| crystal | method | remark | VBM of the film relative to the substrate [eV] | CBM of the film relative to the substrate [eV] |
|---|---|---|---|---|
| rhombohedral RbTmO2 (0001)/cubic GaAs (100) interface | r2SCAN+rVV10 with HSE06 band edges | 4f levels left out | 0.396 | 4.21 |
| cubic LiI (100)/cubic YN (100) interface | r2SCAN+rVV10 with HSE06 band edges | - | -1.72 | 2.18 |
| P-3m1 Nd2O3(0001) on P63mc ZnO(0001)A | r2SCAN+rVV10 with HSE06 band edges | 4f levels left out | -0.264 | 2.49 |
| tetragonal ZrGeO4 (001)/cubic BAs (110) interface, lattice match 2 | r2SCAN+rVV10 with HSE06 band edges | - | -3.83 | 0.235 |